Calculated properties

Q: What does DFT (PBEsol) give for monoclinic Cs2Ag2CrTe4 (C2/m)?
A: The volume is 30.9 Å3/atom.